Compound	System	Functional	Remark	Isotropic ¹¹⁹Sn hyperfine coupling constant A_iso [MHz]	Axial component b of the tin-119 hyperfine tensor (A∥ = A_iso + 2b) [MHz]
tetragonal rutile SnO₂	Ga_Sn-Ta_Sn associate, charge +1, spin 1/2, about Cs symmetry, nucleus: Sn with 6 O at 2.05 to 2.09 Å, 4.86 Å from the atom with the most spin, mean of 2 alike	PBEsol on HSE06 geometries	the isotropic part lacks core polarization	21.2	-0.15